Computed values

compound; space group; method; mean interatomic distance between rubidium and its 8 nearest neighbouring atoms [angstrom]
Rb3KSn2I12; P1, #1; r²SCAN; 3.847